Computed values

We ran HSE06 on V_O + N near the interface of a-HfO2 on a-SiO2 (within non-crystalline SiO2, 1.5 Å from interface no. 1) (remark: one site in one model) and found that its net spin moment (charge state +1) is 0.00 μB, its length of the N atom's shortest bond, to O (charge state +1) is 1.451 Å and its intrinsic atomic orbital (IAO) charge of the N atom (charge state +1) is -0.63 e.